RbMn3O6 (P2/m)
functional: r²SCAN
calculated smallest direct gap: 0.60 eV

hexagonal ScHfCo6B4 (P6/mmm)
functional: r²SCAN
bulk elastic modulus: 239 GPa